When La3Se2S in Immm is calculated with optB88-vdW (remark: doubtful: it includes the strain energy of another functional's geometry), the formation energy is -2.19 eV/atom.